Calculated properties

[MS-B86bl] Ca2YMg3 (#123): volume = 30.9 Å³ per atom
[HSE06 hybrid DFT] SrAs2 (P21/m): lowest optical phonon at the zone centre (negative if imaginary) = 71.73 cm⁻¹
[r2SCAN meta-GGA] Sc2BiSbO8 (#71): lowest optical phonon at the zone centre (negative if imaginary) = 81.51 cm⁻¹
[r2SCAN meta-GGA] ZnTl2 (#140), with the lattice vectors of ZnIn2 (remark: without LO-TO splitting): top optical phonon = 151 cm⁻¹
[HSE03] V3C2N (#12): calculated band gap = 0.00 eV
[DFT-LDA] K2AlTlI6 (R3): calculated smallest direct gap = 1.975 eV
[GGA-PBEsol] V2NiSi2 (#71), with the lattice vectors of Nb2NiSi2: lowest optical phonon at the zone centre (negative if imaginary) = 88.18 cm⁻¹
[CHGNet 0.3.0 (machine-learned potential)] niobium gallium carbide MAX phase, ε_biax = +0.8% in the (10-10) plane (remark: without LO-TO splitting): top optical phonon = 351 cm⁻¹
[r2SCAN meta-GGA] Cd2Zn4SeTe5 (#156): volume = 29.7 Å³ per atom
[r2SCAN meta-GGA] In5Al2AsSb6 (#160): lowest optical phonon at the zone centre (negative if imaginary) = 22.72 cm⁻¹
[PET-MAD-S 1.6+D3(BJ) (machine-learned potential)] Cd3ZnSe4 (#160): mean lattice thermal conductivity at 300 K = 4.351 W/(m K), lattice thermal conductivity across the c axis at 300 K = 4.625 W/(m K), lattice thermal conductivity along the c axis at 300 K = 3.802 W/(m K), mean lattice thermal conductivity at 300 K with a single isotope of each element = 4.444 W/(m K)
[r2SCAN meta-GGA] Sc2GaAlN4 (#12): volume = 10.1 Å³ per atom
[GGA-PBEsol] FeNbF6 (#225) (remark: without LO-TO splitting): top optical phonon = 556 cm⁻¹
[GGA-PBEsol] YRhPtAu (Pmmm): density of states within about 0.2 eV of the Fermi level = 0.746 states/eV per atom, mean Fermi velocity = 3.502 10⁵ m/s, shear modulus (Hill average) = 74.91 GPa, Young's modulus (Hill average) = 196.2 GPa, Poisson's ratio (Hill average) = 0.309, longitudinal speed of sound in a polycrystal = 4.361 km/s
[rev-vdW-DF2] NiAs-type SnCu (P63/mmc): density of states within about 0.2 eV of the Fermi level = 0.337 states/eV per atom, mean Fermi velocity = 11.59 10⁵ m/s
[GGA-PBEsol] CrMo3Ru2 (#166), ε_biax = +2.4% in the (11-20) plane: calculated band gap = 0.00 eV